Computed values

According to LAK on r2SCAN geometries, a Zn atom (bonded to 5 O; 3.81 Å from the defect) at an O vacancy holding one H (charge +1; as H on metal; the missing O was bonded to 1 Ga and 2 Zn; nearest metals Ga at 1.9 Å, Zn at 2.0 Å, Zn at 2.6 Å, Zn at 2.8 Å and Zn at 2.9 Å) in amorphous oxide of Ga and Zn in the atomic ratio 1:5 (remark: such values missed their lab check; a learned potential made the glass; includes a lasting rearrangement of the glass) has a ⁶⁷Zn quadrupole coupling C_Q (eQV_zz/h) of 17.7 MHz.
According to r²SCAN, a Zn atom (bonded to 4 O; 3.84 Å from the defect) at interstitial H (charge -1; as a hydroxyl; nearest metals Ga at 2.4 Å, Zn at 2.6 Å, In at 3.0 Å, Ga at 3.1 Å and Zn at 3.3 Å) in amorphous phase of In-Ga-Zn-O with 1:3:2 cation stoichiometry (remark: such values missed their lab check; a learned potential made the glass; metals trap two of the electrons, and in HSE06 such forms are almost never as stable as charge +1; includes a lasting rearrangement of the glass) has a ⁶⁷Zn quadrupole coupling C_Q (eQV_zz/h) of 21.1 MHz and a η (EFG) of 0.58.
According to r²SCAN, a Zn atom (bonded to 3 O; to 4 O without the defect; 1.52 Å from the defect) at an O vacancy (charge 0; the missing O was bonded to 1 Ga and 3 Zn; nearest metals Zn at 1.5 Å, Ga at 1.6 Å, Zn at 2.2 Å, Zn at 2.6 Å and Zn at 2.8 Å) in amorphous phase of In-Ga-Zn-O with 1:1:4 cation stoichiometry (remark: such values missed their lab check; a learned potential made the glass; includes a lasting rearrangement of the glass) has a ⁶⁷Zn quadrupole coupling C_Q (eQV_zz/h) of 24.5 MHz and a η (EFG) of 0.35.
At the LAK on r2SCAN geometries level, a Zn atom (bonded to 5 O at 2.00 to 2.16 Å) in amorphous In-Ga-Zn oxide (In:Ga:Zn = 2:1:3) (defect-free, quenched sample 2) (remark: such values missed their lab check; a learned potential made the glass) shows a ⁶⁷Zn quadrupole coupling C_Q (eQV_zz/h) of 18.9 MHz.
According to LAK on r2SCAN geometries, a Zn atom (bonded to 4 O; 3.73 Å from the defect) at an O vacancy holding one H (charge -1; as H on metal; the missing O was bonded to 1 Ga and 3 Zn; nearest metals Zn at 1.5 Å, Zn at 1.6 Å, Zn at 1.8 Å, Zn at 2.0 Å and Zn at 3.3 Å) in amorphous oxide of Ga and Zn in the atomic ratio 1:2 (remark: such values missed their lab check; a learned potential made the glass; metals trap two of the electrons, and in HSE06 such forms are almost never as stable as charge +1) has a ⁶⁷Zn quadrupole coupling C_Q (eQV_zz/h) of 12.2 MHz.
At the r²SCAN level, a Zn atom (bonded to 4 O; 2.63 Å from the defect) at an O vacancy (charge 0; the missing O was bonded to 2 In and 2 Zn; nearest metals In at 1.7 Å, Zn at 2.3 Å, In at 2.5 Å, Zn at 2.6 Å and Zn at 3.1 Å) in amorphous oxide of In and Zn in the atomic ratio 1:3 (remark: such values missed their lab check; a learned potential made the glass; it may ionize in a larger cell; includes a lasting rearrangement of the glass) shows a ⁶⁷Zn quadrupole coupling C_Q (eQV_zz/h) of -25.7 MHz and a η (EFG) of 0.40.
At the HSE06 on r2SCAN geometries level, a Zn atom (bonded to 5 O; 3.73 Å from the defect) at interstitial H (charge +1; as a hydroxyl; nearest metals Zn at 2.3 Å, In at 2.6 Å, In at 2.6 Å, Zn at 2.6 Å and In at 3.0 Å) in amorphous phase of In-Ga-Zn-O with 4:2:3 cation stoichiometry (remark: such values missed their lab check; a learned potential made the glass; the structure isn't a minimum in HSE06; includes a lasting rearrangement of the glass) shows a ⁶⁷Zn quadrupole coupling C_Q (eQV_zz/h) of -14.5 MHz.
According to r²SCAN, a Zn atom (bonded to 4 O; 3.69 Å from the defect) at an O vacancy (charge +2; the missing O was bonded to 1 In, 1 Ga and 1 Zn; nearest metals In at 2.1 Å, Zn at 2.2 Å, Ga at 2.4 Å, Zn at 2.9 Å and Zn at 3.0 Å) in amorphous-phase InGaZnO4 (remark: such values missed their lab check; a learned potential made the glass; the sign means little, as η is near 1) has a ⁶⁷Zn quadrupole coupling C_Q (eQV_zz/h) of 10.6 MHz and a η (EFG) of 0.93.